Crystal	Space group	Case	Functional	Remark	Result
Au2Ca2Ba	#36	-	r2SCAN	-	lattice parameter a 4.392 Å; lattice constant b 14.82 Å; lattice parameter c 9.749 Å; mass density 6.401 g/cc; nearest-neighbor distance averaged over all atoms 3.078 Å; min. internuclear distance 2.981 Å
LaCaPTe	#160	(11-20) surface plane, 6.5 Å thick layer	HSE12	-	electron affinity χ 2.71 eV
Re2Lu	#194	(10-10) surface plane, 13.8 Å thick layer	HSEsol	doubtful: it includes the strain energy of another functional's geometry	surface energy per unit area 2.62 J/m^2
MoCo3Al2	P4/mmm	-	PBEsol	-	N(E) within ~0.2 eV of E_F 0.491 states/eV per atom
MgLa2ZrO6	P21/c	-	MACE-MPA-0 (machine-learned potential)	-	B_0 135 GPa
Zr3CoPtNiAl3	P3	-	r2SCAN	-	lattice parameter a 7.058 Å; lattice parameter c 3.411 Å
AlCuNiTi	#216	(110) surface plane, 6.2 Å thick layer	HSE06	-	WF 4.30 eV
ordered Sr1.5Ca0.5NH	#166	-	PET-OMAD-S (machine-learned potential)	-	G_VRH 32.93 GPa; E_Hill 79.61 GPa; highest zone-center phonon frequency of the computed cell 790.3 cm-1; alloy formation enthalpy from the Fd-3m parent compounds Sr2NH and Ca2NH 13.50 meV atom⁻¹; ν_H 0.209; longitudinal sound velocity v_l (polycrystalline) 4.857 km/s
ordered Ta0.5Nb0.5Pd6Zn	#139	-	PBEsol	-	B_0 202 GPa
Ni3RuSiGe	#6	-	PBEsol	-	N(E) within ~0.4 eV of E_F 0.626 states/eV per atom; alloy formation enthalpy from the Pmc21 parent compounds RuNi3Ge2 and RuNi3Si2 4.756 meV atom⁻¹
NbLa2NaO6	#146	neutral missing La atom (V_La) (site 2 of 2), calculated in a cell of 30 atoms	PBEsol	-	computed largest gap near E_F 2.957 eV; computed electronic gap between occupied and empty levels 0.000 eV
ordered PtS1.5Te0.5	#1	-	r2SCAN	-	N(E) within ~0.4 eV of E_F 0.177 states/eV per atom